Calculated properties

At the PBEsol level, YLu3O3S3 in #6 shows an E_mix (ref. Y4O3S3 and Lu4O3S3, both Pm) of 0.299 meV/atom.